{"formula": "(11-20)-oriented rhombohedral potassium chromium sulfide KCrS2 surface", "sg": "R-3m, No. 166", "case": "t_film = 3.6 Å", "xc": "DFT-PBE", "specific surface energy [J m⁻²]": 0.36}